Calculated properties

With SevenNet-l3i5 (machine-learned potential), we obtain for HfV2C3 (space group P-3m1) a volume per atom of 10.1 Å^3/atom. Calculations on CdHg2BeTe4 (space group I-4) with r²SCAN yield a crystallographic density D_x of 6.781 g/cm^3, an average nearest-neighbor distance ⟨d_NN⟩ of 2.608 Å, an a of 6.333 Å, a length of lattice vector c of 12.62 Å and an average nearest-neighbor distance at the 4-coordinate Be site of 2.468 Å. With PET-OMat-S (machine-learned potential), we obtain for Ta2NbGeSi5 (space group C2) an incompressibility of 173 GPa. Calculations on CsCdSb (space group P63/mmc) with PBEsol yield a volume per atom of 39.2 Å^3/atom. With GW (G₀W₀@HSE06), we obtain for BiN2F5 (space group Immm) a calculated E_g of 6.96 eV. With SevenNet-0 (machine-learned potential), we obtain for BaRuNiGe2 (space group I-4m2) (remark: doubtful: it relaxed to a cell whose proportions differ from the given one's by over 8%; without LO-TO splitting) a highest optical phonon frequency at Γ of 244 1/cm. Calculations on Fr2ScInI6 (space group Fm-3m) with PBEsol yield a directional harmonic mean hole mass ⟨1/m_h*⟩⁻¹ of 0.489 m_0, an arithmetic mean of the Voigt and Reuss shear moduli of 5.96 GPa, a VRH Young's modulus of 15.84 GPa, a single-crystal elastic constant C11 of 35.87 GPa and a single-crystal elastic constant C12 of 5.12 GPa. Calculations on Tl2LiAgThO4 (space group Cm) with LDA yield an electron effective mass of 0.93 m_0. With B3LYP, we obtain for GaB2NAs2 (space group P3m1) a calculated E_g of 1.30 eV. With PBEsol, we obtain for HfIrCoIn (space group Imm2) a net spin moment of 0.25 μB/atom. Calculations on Zr2VWCo2Si4 (space group C222) with PBEsol yield a volume per atom of 14.6 Å^3/atom. Calculations on HfTi2Pt4P4 (space group I-42m) with r²SCAN yield a wavenumber of the lowest-lying optical phonon at the Brillouin zone centre (negative if imaginary) of 84.35 1/cm, an average lattice thermal conductivity at 300 K of 6.170 W m-1 K-1, an in-plane (⊥ c) lattice thermal conductivity at 300 K of 6.490 W m-1 K-1, a c-axis phonon thermal conductivity κ_ph at T = 300 K of 5.530 W m-1 K-1 and an orientation-averaged phonon thermal conductivity at 300 K for isotopically pure material of 6.192 W m-1 K-1. Calculations on BaLaCoSe4 (space group I4mm) with PBEsol yield an incompressibility of 55 GPa. Calculations on Rh2In2Sn (space group P-3m1) (under biaxial strain of -3% in the (0001) plane) with r²SCAN (remark: without LO-TO splitting) yield a highest optical phonon frequency at Γ of 223 1/cm. With HSE06, we obtain for Pt2Si2SO5 (space group Cm) (remark: doubtful) a directional harmonic mean hole mass ⟨1/m_h*⟩⁻¹ of 0.682 m_0. With PET-OMat-S (machine-learned potential), we obtain for Ti2NiAl3 (space group R-3m) a volume per atom of 15.0 Å^3/atom. Calculations on Be2GeSiP4 (space group I-4) with MACE-MPA-0 (machine-learned potential) yield an incompressibility of 89 GPa. Calculations on NaLiAu2F8 (space group C2/m) (under biaxial strain of +3.6% in the (001) plane) with PBEsol yield a calculated E_g of 2.25 eV. With PET-OMAD-S (machine-learned potential), we obtain for MgHgS2 (space group P3m1) (remark: without LO-TO splitting) a highest optical phonon frequency at Γ of 327 1/cm. With SevenNet-l3i5 (machine-learned potential), we obtain for Rb2SrPb2Se4 (space group C2/m) a wavenumber of the lowest-lying optical phonon at the Brillouin zone centre (negative if imaginary) of 22.61 1/cm. With PBEsol, we obtain for CaZnSn (space group P4/nmm) a calculated E_g of 0.00 eV. Calculations on Tl2AgRhH6 (space group P-3m1) with HSE06 (remark: without LO-TO splitting) yield a highest optical phonon frequency at Γ of 1859 1/cm. Calculations on LaY2NC2 (space group P-3m1) with r²SCAN-L yield a volume per atom of 17.0 Å^3/atom. With PET-MAD-S 1.6+D3(BJ) (machine-learned potential), we obtain for Bi3InS6 (space group R3m) a single-crystal elastic constant C44 of 14.90 GPa and a ν (Hill average) of 0.336.